Computed values

Task: estimate the DFT (PBEsol) result for Al6TaNb (space group C2/m) (under biaxial strain of -2% in the (001) plane).
Answer: density of states within about 0.2 eV of the Fermi energy 0.138 states/eV per atom

Task: estimate the DFT (r2SCAN) result for CuIn (space group R-3m).
Answer: density of states within about 0.2 eV of the Fermi energy 0.347 states/eV per atom and average Fermi velocity 12.53 10⁵ m/s